At the r²SCAN+rVV10 level, the etch step (*N)2(*NH)SiCl + HF(g) → (*N)2SiClF + *NH2 (HF breaking the Si-N back bond (to *NH)) on (0001) surface of β-Si3N4 terminated by Cl (6.0 nm⁻²) and NH (6.0 nm⁻²) (cell area 1.50 nm²) shows a ZPE correction to E_ads (before reaction) of 0.03 eV.
At the r²SCAN+rVV10 level, the reaction Mg(C5H5)2(g) → MgC5H5* + C5H5* (dissociative adsorption; MgC5H5 goes to the Ga atom and C5H5 to the P atom) at two top atoms that face each other across a trough (bare Ga and bare P) on bare GaP(110) (1.25 nm² supercell) shows a ΔZPE_ads before reaction of 0.01 eV and a ΔZPE of reaction (separated reactants → product) of 0.03 eV.
According to r²SCAN+rVV10, the etch step *GaF + HF(g) → *GaF-F + H (on 1 As) (HF splitting its H-F bond; once the site has reacted with 1 HF) on GaAs(110) (clean surface) (cell area 1.35 nm²) has a ZPE correction to E_ads (before reaction) of 0.02 eV.
At the r²SCAN+rVV10 level, the ligand transfer F* + BCl3 → Cl* + BFCl2, which hands Cl to a top Al atom (originally bonded to 2 O and 2 F; already with 1 Cl in place of as many F) on F-terminated α-Al2O3(0001) (10.2 F/nm²) (1.37 nm² supercell) (remark: the starting surface has a lower form) shows a zero-point energy correction to the pre-reaction adsorption energy of 0.02 eV and a ZPE(separated products) − ZPE(separated reactants) of 0.01 eV.
According to r²SCAN+rVV10, the ligand transfer F* + TaCl5 → Cl* + TaFCl4, which hands Cl to a top Li atom (originally bonded to 5 F) on (100) facet of LiF (1.18 nm² supercell) has a zero-point energy correction to the pre-reaction adsorption energy of 0 eV and a ZPE(separated products) − ZPE(separated reactants) of 0.00 eV.
According to r²SCAN+rVV10, the ligand transfer F* + TiCl4 → Cl* + TiFCl3, which hands Cl to a top Al atom (originally bonded to 6 F; already with 1 Cl in place of as many F) on (01-12) surface of α-AlF3 at its hexacoordinate site (1.92 nm² supercell) has a zero-point energy correction to the pre-reaction adsorption energy of 0.04 eV.
According to r²SCAN+rVV10, the etch step (*Ge)2(*GeBr)GeBr + Br(g) → Ge-Br-Ge, with the radical bridging the two atoms whose bond has parted (Br• breaking the Ge-Ge dimer bond) on (2×1)-reconstructed Ge(100) carrying one Br on every dimer atom (1.28 nm² supercell) (remark: its electronic state is in doubt; without the halogen atom's spin-orbit coupling) has a zero-point energy correction to the pre-reaction adsorption energy of 0.01 eV.
At the r²SCAN+rVV10 level, the reaction O-Zr(NEtMe)3* + H → O-Zr(NEtMe)2(NMeCHMe)* + H2 (hydrogen abstraction by a radical; following O-H* + Zr(NEtMe)4 → O-Zr(NEtMe)3* + HNEtMe; the grafted Zr is bonded to one O and one OH of the surface) on low-cristobalite SiO2(101) carrying 4.9 single (Q³) SiOH groups per 100 Å² (cell area 1.63 nm²) (remark: no other adsorption site was searched) shows a ZPE correction to E_ads (before reaction) of 0.07 eV.